Calculated properties

[PBEsol] Cu [Fm-3m], adsorbed atomic I on the (111) surface, unreconstructed, with the B step (close-packed, with a triangular microfacet), on the vicinal (332) surface with terraces 11.7 Å wide, one I per 7.6 Å of step, with I in the terrace's middle, in an hcp hollow, bonded to 3 Cu of the terrace: height above the unrelaxed terrace = 2.14 Å, shortest I-Cu distance = 2.62 Å
[PBEsol] Ir [Fm-3m], solute Mo on the (111) surface, unreconstructed, with the B step (close-packed, with a triangular microfacet), on the vicinal (332) surface with terraces 12.5 Å wide, one Mo per 8.1 Å of step, with Mo as an adatom on the terrace, in an hcp hollow: height above the unrelaxed terrace = 1.67 Å, shortest Mo-Ir distance = 2.35 Å